double perovskite Cs2NaScF6 by r2SCAN → band gap pressure coefficient 15.5 meV/GPa, theoretical volume deformation potential of the band gap a_V -0.63 eV, theoretical slope of the minimum direct gap vs. ln(V/V_0) -0.95 eV, inverse volume compressibility 40.9 GPa
strontium aluminum niobate (Fm-3m, cubic) by r2SCAN → band gap pressure coefficient 10.3 meV/GPa, theoretical volume deformation potential of the band gap a_V -1.91 eV, theoretical slope of the minimum direct gap vs. ln(V/V_0) -1.91 eV, inverse volume compressibility 185 GPa